DFT results

formula & space group & theory & remark & ΔH$_{mix}$ relative to SrMg$_{2}$AsP (Cmmm) and CaMg$_{2}$AsP (Cmmm) [meV/atom] \\
\hline
orthorhombic As$_{2}$CaMg$_{4}$P$_{2}$Sr & Cmmm & DFT (PBEsol) & doubtful: the cell and its end members may not have kept one structure & 1.551 \\